the Σ73 (830)[001] symmetric tilt grain boundary in fcc Al was studied in DFT (PBEsol) (remark: not checked against measurements), where its work of separation of the interface equals 1.81 J m⁻².